Q: What does transition-state theory on ωB97M-V//r2SCAN+rVV10 give for (diethylamino)trimethylsilane adsorbed on model SiOCH: methylated a-SiO2, 2.8 Si-CH3 nm⁻², 1.4 OH nm⁻² (cell footprint 1.45 nm²) (remark: not checked against measurements; one patch of a glass that a learned potential made; the slab may have a lower form)?
A: The Arrhenius activation energy E_a,des for desorption of the intact molecule, T = 250 °C is 0.78 eV, the log10[k_des,mol (s⁻¹)] at 150 °C is 9.5, the log10[k_des,mol (s⁻¹)] at 250 °C is 11.3 and the log10[k_des,mol (s⁻¹)] at 350 °C is 12.5.